Simulation summary

cubic InP (space group F-43m), P–Sn defect pair (P_{In}–Sn_{In}), charge +1, Cs symmetry, local vibrational mode: the 4th highest of 11, mostly of atoms other than the defect's P, in a phonon gap | r2SCAN meta-GGA (remark: its lab check passed, but had no case like this) | ν_harm: 283 cm^-1
MoS2, 6 layers, stacked AbA BcB AbA CaC AbA BcB, atomic planes listed from the bottom, A/B/C for anions and a/b/c for cations | r²SCAN+rVV10 | lattice constant (fixed at the monolayer value): 3.171 angstrom | electrostatic potential jump from the vacuum below to the vacuum above: -54.2 mV | out-of-plane dipole moment per unit area P_2D (positive upward): -0.480 pC/m
reaction Ir(Me-amd)(CO)2* → Ir(CH3NC(CH3)NCH2)(CO)2* + H* on Ir(111) precovered with 1.9 Me-amd per nm², 1.61 nm² cell, Me-amd: N,N'-dimethylacetamidinate | harmonic transition-state theory on r²SCAN+rVV10//rev-vdW-DF2 (remark: the same calculation in rev-vdW-DF2 missed its lab check on clean surfaces' barriers; may be too fast, as any rise to the separated fragments isn't counted) | log10 of the forward rate coefficient in s⁻¹ at 200 °C: 7.6 | log10 of the forward rate coefficient in s⁻¹ at 300 °C: 8.5 | log10 of the forward rate coefficient in s⁻¹ at 400 °C: 9.1 | log10 of the reactive sticking coefficient at 300 °C, neglecting site blocking by the layer: 0.0
isolated Mn adatom at the A-type step (square microfacet) of Pd(111) | transition-state theory on RPBE with PBEsol's prefactor (remark: the same calculation in r2SCAN+rVV10 missed its lab check on barriers; the slab's magnetism may be an artefact; only a scale, as the barrier is under 3 kT) | single-path rate of terrace migration by hopping at 250 °C: 2.7e+11 s⁻¹ | single-path rate of terrace migration by hopping at 400 °C: 4.4e+11 s⁻¹
the reaction N2O* → N2* + O* on Mo(110) precovered with 1.7 C6H6 per nm², 1.75 nm² cell | RPBE//rev-vdW-DF2 (remark: not checked against measurements; an adsorbed state may be short-lived; it may split as it lands) | ΔE of reaction with adsorbates at infinite separation: -3.21 eV
Si(100)-(2×1), with one H on each dimer atom, band of the bend of SiH bonded to three Si (6 modes per cell) at the reacting site after the step Si-H* + Mo(NtBu)2(NMe2)2 → Si-Mo(NtBu)2(NMe2)* + HNMe2, 1.2 nm² cell | GGA-PBEsol (remark: not checked against measurements; the product may have lower forms) | IR intensity per cell with the field normal to the surface: 0.8 km/mol
SiO2(101) (α-cristobalite) with a surface hydroxyl density of 4.9 nm⁻² in the form of single silanols, etch step (*NH)3SiF + HF(g) + HF(g) → (*NH)2SiF2 + *NH2 + HF(g) (HF breaking the Si-N back bond, with a second HF as the proton's relay; NH in place of three of the site's O neighbours), surface area of 1.63 nm² per cell | HSE06-D3(BJ)//r²SCAN+rVV10 (remark: r2SCAN+rVV10 missed its lab check on barriers; a better way to the gas may need less; a higher saddle may lie on the way; the saddle covers only a later part of the step) | overall activation energy with desorption included, taken as the largest climb from any state to a later one: 0.67 eV
cubic Al3InP4 (space group P-43m), interstitial C atom (C_{i}), alloy with an ordered atomic arrangement | r2SCAN meta-GGA | d_min(C–P), q = +2: 1.76 angstrom | d_min(C–P), q = +1: 1.79 angstrom | d_min(C–P), q = 0: 1.77 angstrom | d_min(C–P), q = -1: 1.77 angstrom
wurtzite CdS (P6₃mc) in which 2.78% of the S sites hold Br, a dopant density of 5.5×10²⁰ cm⁻³, neutral dopants in a periodic supercell, lattice constants fixed at the undoped r2SCAN+rVV10 values, without SOC | r2SCAN meta-GGA (remark: not checked against measurements) | Fermi energy measured from the bottom of the conduction band in the dopant-free host with as many added electrons and a uniform neutralizing background: 0.950 eV
individual Cd atom on free-standing graphene with a pore-6 defect (six atoms of one ring removed), its 6 edge atoms each decorated with a single F | rev-vdW-DF2 on r²SCAN+rVV10 geometries (remark: not checked against measurements) | through-sheet diffusion barrier from where the atom lands: 3.07 eV
diamond(111) surface whose top C atoms each carry one H, ordered monolayer of the alkyne C14H26 (C-H* + R-C≡CH → C-CH=CHR*, R = dodecyl) | r²SCAN+rVV10 on rev-vdW-DF2 geometries (remark: this kind of calculation missed its lab check) | energetically most favorable coverage on a per-molecule basis (out of 3.65, 4.56 and 5.21): 4.56 molecules/nm²
extra Ag atom in amorphous SiOₓ with x = 1.5, q = +1, cell-to-cell mean | r2SCAN meta-GGA (remark: the glass is a bond-switching model) | net spin moment at the start of migration: 0.0 μB | distance from Ag to its nearest atom at the start of migration: 2.31 angstrom | initial-state strain energy of the glass matrix for migration: 0.32 eV
Sc(MeCp)3 adsorbed on Al/Sc-terminated Al3Sc(111) precovered with 2.0 (MeCp) per nm², 2.03 nm² cell | rev-vdW-DF2 (remark: this method missed its lab check on clean surfaces; the surface itself rearranges) | energy of adsorption (negative = exothermic): -1.03 eV | coverage-induced change in adsorption energy from the clean surface (positive if weaker): 0.60 eV
fluorine-terminated m-ZrO2(-111) with a F surface density of 18.0 nm⁻², reaction Zr* + 4 F* + 3 HI(g) → Zr vacancy + ZrFI3(g) + 3 HF(g) at a top Zr atom (originally bonded to 6 F; already out on the surface, 6.4 Å from its lattice site), with surface reconstruction, 1.33 nm² surface cell | HSE06-D3(BJ)//r²SCAN+rVV10 (remark: r2SCAN+rVV10 missed its lab check on which materials etch; the surface has many rebuilt forms, and lower ones may exist; the surface is metastable, as it has a lower form) | overall reaction energy, normalized per atom removed: 3.08 eV
a regular Si-Si bond near the interface of SiO2 on Si(001) (model 2), 1.9 Å into the Si from interface 1, total charge 0, reaction: Si-Si + HF → Si-F + H-Si | r²SCAN+rVV10 (remark: one path at one site in one model; an end point may not be fully relaxed; the reactants have a lower arrangement; not checked against measurements) | initial-state energy on the reaction path, measured from the bare neutral site and isolated HF: -0.28 eV
hexagonal ZrB2 (space group P6/mmm), AlB2-type crystal, [0001] tensile test, cell otherwise free to relax | r2SCAN meta-GGA | length of the most stretched Zr–B bond at 27.5% tensile strain: 2.874 angstrom | length of the most stretched Zr–B bond at 30% tensile strain: 2.908 angstrom | length of the most stretched Zr–B bond at 32.5% tensile strain: 2.941 angstrom | length of the most stretched Zr–B bond at 35% tensile strain: 2.975 angstrom | length of the most stretched Zr–B bond at 37.5% tensile strain: 3.009 angstrom
wurtzite ZnO (space group P63mc), Mn on Zn's site, charge +1, 4 unpaired electrons, no free-carrier scattering, 1e20 defects/cm³ | HSE06 (partly with r²SCAN force constants) + T-matrix and Boltzmann transport (remark: the same calculation in r2SCAN missed its lab check on dopants that give free carriers; the defect's scattering is probably a little low; leaves out scattering by the defect's spin or reorientation; from a small supercell, whose images affect the defect strongly) | average rate of phonon scattering by defects at 1.5 THz from bond-stiffness changes alone: 4.7 ns⁻¹ | average rate of phonon scattering by defects at 2 THz from bond-stiffness changes alone: 20 ns⁻¹ | average rate of phonon scattering by defects at 3 THz from bond-stiffness changes alone: 31 ns⁻¹ | average rate of phonon scattering by defects at 4 THz from bond-stiffness changes alone: 27 ns⁻¹
hexagonal Os (space group P63/mmc), interstitial C atom (C_{i}), CH4 and H2 partial pressures of 1 bar each, compound formation neglected | PBEsol on rescaled r²SCAN geometries (remark: the same calculation in r2SCAN missed its lab check on heats of solution) | log₁₀ ceq (dissolved C atoms per host atom, T = 100 °C): -48.7 | log₁₀ ceq (dissolved C atoms per host atom, T = 400 °C): -24.7 | log₁₀ ceq (dissolved C atoms per host atom, T = 800 °C): -13.4
β-Si3N4 (space group P63/m), Hf–vacancy defect pair (Hf_{Si}–v_{N}), charge -2, spin 1/2, on the N site with 3 Si at a mean 1.74 Å, about Cs symmetry, nucleus: Hf with 3 N at 2.06 to 2.07 Å, part of the defect and with the most spin | r²SCAN on HSE06 geometries | N↑ − N↓ in the atom's Voronoi cell: 0.446 electrons
Si-Si oxidation step for Si in HF/H2O2/H2O solution (cluster model: SiHF2-SiH3), 3 additional explicit water molecules, 1 M preassociated etchant, stepwise oxidation | DLPNO-CCSD(T)/CBS//B3LYP-D4 plus ωB97M-V/SMD solvation (remark: this method missed its lab check; the change with temperature is unreliable) | log10 of the per-bond transition state theory rate in s⁻¹ at 80 °C with 1 M preformed etchant complex: 2.2
Ga2O3 glass, one Ar atom, lowest-energy interstitial site of one cell, centre 2.26 Å from the nearest pristine host atom, shortest contact with the host Ar···O 2.68 Å | r²SCAN on r²SCAN+rVV10 geometries (remark: not checked against measurements; a learned potential made the glass; bonds of the glass change) | E(host + dissolved gas) − E(host) − E(free gas): 1.30 eV
rutile GeO2:F (P42/mnm) with F_O on 3.12% of O sites, 2.2×10²¹ cm⁻³, periodic charge-neutral doping, pristine r2SCAN lattice constants, SOC not included | r2SCAN meta-GGA (remark: the same calculation in HSE06 missed its lab check) | conductivity effective mass along c (pristine host, rigid-band model, same electron density): 0.492 mₑ | optical effective mass perpendicular to the c axis (undoped host, rigid bands, same electron concentration): 0.597 mₑ
pristine Rh(111), Ru atom (in C5H5Ru; bonded to 5 C, and to 3 Rh of the surface) of reacted RuCp2 (split into C5H5Ru (on Rh) and C5H5 (on Rh)), adsorbed at a surface density of 1.01 × 10¹⁴ per cm² | PBEsol ΔSCF on r²SCAN+rVV10 geometries (remark: not checked against measurements; other products may be lower; less sure for a transition metal in a compound) | core-level Ru 3d5/2 binding-energy shift (relative to Ru bonded to 10 C in gaseous RuCp2, after adding the adsorbate-free surface's work function): -0.73 eV
gaseous Ti(CH2Ph)Cl3, name: (benzyl)trichlorotitanium | r²SCAN-D4//ωB97X-D3(BJ) (remark: not checked against measurements) | vertical ionization potential: 8.30 eV | IP_ad: 7.96 eV | electron affinity (vertical): 1.57 eV | electron affinity (adiabatic): 2.08 eV | anion VDE: 2.35 eV
CuAl2 (space group I4/mcm), randomly placed Ti atoms on Al sites, 2.9 per 100 lattice sites, or 4% of the Al sites | r²SCAN on PBEsol geometries | approximate Cu share of the projected DOS at the Fermi level: 45 % | approximate Al share of the projected DOS at the Fermi level: 34 % | approximate Ti share of the projected DOS at the Fermi level: 22 %
Cd-doped GaAlAs2 (P-4m2, 3.12% of Ga sites substituted, 3.4×10²⁰ cm⁻³), chemically ordered alloy, periodic neutral impurities, r2SCAN lattice of the undoped host, spin-orbit coupling neglected | r2SCAN meta-GGA (remark: not checked against measurements) | number of free holes per dopant atom: 1
bare monoclinic-phase ZrO2 (-111) substrate, N atom (bonded to 3 C, and to Zr of the surface) of intact adsorbed NMe3, adsorbed at a surface density of 0.75 × 10¹⁴ per cm² | PBEsol ΔSCF on r²SCAN+rVV10 geometries (remark: its lab check passed, but had no case like this) | N 1s BE (vs. E_vac of the adsorbate-free surface, one-point calibration to experiment): 405.47 eV
reaction Ni(CH2CHCH2)Cp(g) + 3 CH3CH2OH(g) → Ni(s) + 8/3 CH3CHCH2(g) + 3 CH3CHO(g) | rev-vdW-DF2 (remark: this method missed its lab check, putting depositions too far uphill) | E_elec(products) − E_elec(reactants): 0.39 eV | reaction free energy at 200 °C with each gas at 1 bar: -1.47 eV | reaction free energy at 300 °C with each gas at 1 bar: -1.80 eV | reaction free energy at 400 °C with each gas at 1 bar: -2.13 eV
gallium zinc oxide (amorphous, 5 Ga per 1 Zn), Ga atom (bonded to 4 O at 1.82 to 1.88 Å), defect-free quenched configuration #8 | LAK on r²SCAN geometries (remark: such values missed their lab check; a learned potential made the glass) | ⁷¹Ga NMR quadrupolar coupling parameter C_Q: 12.7 MHz
first transition state of the Si-N bond-breaking wet-etch reaction between aqueous NH3 and Si(NHSiH3)3-NH2 (SiN_x cluster model), 3 further explicit waters, etchant at 1 mol/L, associative path; at this point: Si-O forms and H transfer | B3LYP-D4/C-PCM | Si-N bond distance (bond to the leaving group): 1.765 angstrom | absolute value of the imaginary frequency: 836 cm^-1 | d(Si–O) of the forming bond: 2.117 angstrom | angle between the forming bond and the leaving-group bond: 85 °
indium zinc oxide (amorphous, 1 In per 1 Zn), Zn atom (bonded to 3 O and 1 H; to 4 O without the defect; 1.77 Å from the defect) at an O vacancy holding one H (charge -1; as H on metal; the missing O was bonded to 1 In and 2 Zn; nearest metals Zn at 1.7 Å, In at 1.9 Å, Zn at 2.0 Å, Zn at 3.1 Å and Zn at 3.4 Å) | HSE06 on r²SCAN geometries (remark: such values missed their lab check; a learned potential made the glass; it may ionize in a larger cell; metals trap two of the electrons, and in HSE06 such forms are almost never as stable as charge +1) | ⁶⁷Zn quadrupole coupling constant (C_Q): -21.0 MHz
interstitial B at the coincidence interface of Si-terminated CoSi2(111) with N-terminated wurtzite AlN(000-1), area per solute 1.10 nm², supercell with 9:13 surface cells, rotation angle 13.9°, in-plane strains in AlN of 0.7% and 0.7% | r2SCAN meta-GGA (remark: this method missed its lab check; an idealized interface, with no sites tried inside the AlN; it's nearly two separate defects in one place; may depend strongly on the coverage; on the faces it's nearly two separate defects; the conductor would break within itself first; includes a transfer of charge that parted faces wouldn't have) | Rice-Wang ΔW_sep per solute, solute retained on the cleaved AlN surface (< 0 embrittling): -3.72 eV | change in work of separation per unit area, solute on the AlN fracture surface: -0.54 J m⁻²